{"compound": "4H-Ge", "space_group": "P6_3/mmc", "method": "GW (G0W0 from HSE06)", "theoretical band gap [eV]": 0.71}
{"compound": "orthorhombic C6H4CrErNO6", "space_group": "P2_12_12_1", "method": "HSE06", "remark": "4f levels left out", "theoretical band gap [eV]": 3.59}